[r2SCAN+rVV10] LaCd (110)/Sr2Nb2O7 (010) junction: shortest film–substrate distance = 2.31 Å, interface dipole = -0.25 eV
[r2SCAN+rVV10] NiSi (001)/Ca4Bi2O (001) junction: shortest film–substrate distance = 2.72 Å, interface dipole = 1.30 eV
[r2SCAN+rVV10] Pm-3m Fe4N(110) on Pnma GeSe(001): shortest film–substrate distance = 2.40 Å, interface dipole = -0.36 eV
[r2SCAN+rVV10] CoAl (100)/La4Ti3O12 (0001) junction: shortest film–substrate distance = 1.93 Å, interface dipole = 1.98 eV
[r2SCAN+rVV10] Cr2AlC (0001)/K2PdCl4 (001) junction: shortest film–substrate distance = 3.54 Å, interface dipole = 0.77 eV
[r2SCAN+rVV10] TmMg (100)/Zn3P2 (001) junction: shortest film–substrate distance = 2.61 Å, interface dipole = -0.70 eV
[r2SCAN+rVV10] Au (110)/Bi12SiO20 (110) junction: shortest film–substrate distance = 2.28 Å, interface dipole = 1.24 eV
[r2SCAN+rVV10] Ti (10-10)/BaNiO3 (10-10) junction: shortest film–substrate distance = 1.84 Å, interface dipole = 1.52 eV